Calculated properties

Sc12Co2RuSnSi2 (space group Immm) was studied in r²SCAN, where its enthalpy of formation equals -0.52 eV atom⁻¹.